Simulation summary

r2SCAN ΔSCF on r2SCAN+rVV10 geometries predicts that a surface Ta atom (bonded to 5 N, and to O of the adsorbate; 0.1 Å below the adsorbate-free surface's top heavy atom; Ta-N 1.96 to 2.35 Å, Ta-adsorbate O 1.94 Å) beside reacted O3 (split into 3 × O (on Ta)) on distorted form of the adsorbate-free c-TaN(100) surface (adsorption density 0.65 nm⁻²) (remark: its lab check passed, but had no case like this; the thin slab distorts; the surface is metastable, as it has a lower form; the slab is probably too thin, so it may be 0.4 eV off; other products may be lower) has a Ta 4f7/2 relative binding energy (substrate line set to zero) of 0.53 eV, an initial-state component of the Ta 4f7/2 binding energy shift with respect to the substrate line of 0.35 eV and a Ta 4f7/2 XPS shift due to final-state effects, measured from the substrate's own peak of 0.18 eV.